Computed values

## Si(100)-(2×1), with one F on each dimer atom, etch step (*Si)2(*SiF)SiF + ClF(g) → (*Si)(*SiF)SiF2 + *SiCl (ClF breaking the Si-Si back bond), 1.18 nm² cell
HSE06-D3(BJ)//r²SCAN+rVV10 with a ωB97M-V cluster correction results
remark: r2SCAN+rVV10 missed its lab check on barriers; a lower path may exist
activation energy E_a with respect to the adsorbed reactant state: 0.98 eV
transition-state energy minus the sum of the isolated reactant energies: 0.73 eV
reverse activation energy: 4.71 eV
effective barrier (largest energy rise from an earlier to a later state along the pathway): 0.98 eV

## amorphous SiO2 (4.1 OH/nm²), etch step (*O)3Si(OH) + HF(g) + MeOH(g) → (*O)3SiF + CH3OH(g) + H2O(g) (HF replacing OH, with MeOH as the proton's relay), four-coordinate silicon site, initial bond distances to oxygen 1.59, 1.61, 1.64 and 1.65 Å, 1.45 nm² cell
HSE06-D3(BJ)//r²SCAN+rVV10 results
remark: r2SCAN+rVV10 missed its lab check on barriers; one patch of a glass that a learned potential made; one site of one small amorphous model; the surface is metastable, as it has a lower form
energy barrier from the adsorbed state: 1.10 eV
relative energy of the transition state, with the separated reactants as zero: -0.32 eV
reverse reaction barrier with the products still adsorbed: 0.56 eV